Simulation summary

CdMgHg2STe3 (Pm)
functional: PBE0
calculated E_gap: 1.43 eV